Calculated properties

Ge2Ta2O8(SO4) (Cc) was studied in HSE06, where its computed min. direct gap equals 5.94 eV, its computed electronic band gap Eg with SOC included equals 5.80 eV and its computed min. direct gap (incl. SOC) equals 5.84 eV.